Computed values

crystal  space group  system  theory  remark  result
Pd2AgCu5  I4/mmm  neutral Ag antisite on the Cu site (next to 2 Ag, 6 Cu and 4 Pd), 32-atom cell, from the pure elements  AM05  doubtful: it includes the strain energy of another functional's geometry  formation enthalpy 0.19 eV
NiAu2Zn2  -  thin film exposing the (001) face, about 11 Å thick (on the ordered crystal's own axes), with Li for the outermost Zn  r²SCAN  -  vacuum work function 3.21 eV
Y2GaTe  R-3m  Lu atom occupying an Y lattice site, 1 in 14  r²SCAN  -  a 4.109 Å; c-axis lattice parameter 22.57 Å; average of the 6 shortest interatomic distances from the doping site 2.983 Å; volume change per atom -0.470 %
sodium aurate  Cmcm  (100) slab, 9.0 Å film  HSE06  -  electron affinity χ 3.20 eV
HfCuGaAl  Pmmm  neutral H interstitial, 32-atom cell  N12  -  average DOS within approximately ±0.4 eV of the Fermi level 0.318 states/eV per atom
Ta2Pt9Al  P4/mmm  neutral Pt vacancy defect (site 2 of 4), 24-atom cell, from the pure elements  PET-OMAD-S (machine-learned potential)  -  formation enthalpy 2.00 eV
In3Ga3As2Sb4  Pmm2  Zn atom occupying a Ga lattice site (site 1 of 3), 1 in 6  r²SCAN  -  substitution energy 0.43 eV
CaLa2As2  P4/mbm  -  PBEsol  -  heat of formation -1.25 eV/atom
Fe2Pt  Fd-3m  Ag substituting for Pt, 1 in 8  PBEsol  -  substitution energy 1.13 eV
ScZrZn3  Cmcm  (001) slab, 8.5 Å film  r²SCAN+D3(BJ)-ATM  -  specific surface energy 1.90 J m⁻²
Mg3Y3PdAuCu  P3  neutral Y vacancy defect, 27-atom cell  HISS  doubtful: the average over energy may be far from the value at the Fermi level itself, and can even change the other way  average DOS within approximately ±0.4 eV of the Fermi level 0.604 states/eV per atom
InAl2P2Sb  Imm2  (100) slab, 12.3 Å film  PBEsol+D3(BJ)  -  electron affinity χ 4.21 eV
gold  Im-3m  substitutional Ca impurity, 1 in 32  HISS  -  average DOS within approximately ±0.4 eV of the Fermi level 0.222 states/eV per atom
MgY3Pd4  P4/mmm  neutral B interstitial, 32-atom cell, from the pure elements  SG4  doubtful: it includes the strain energy of another functional's geometry  formation enthalpy 1.06 eV
Ba2VPO7  Cm  neutral H interstitial, 33-atom cell, from the pure elements  r²SCAN  -  formation enthalpy 0.37 eV
Hf2TiSe6  -  nanosheet  r²SCAN+D3(BJ)  -  E_vac − E_VBM 5.70 eV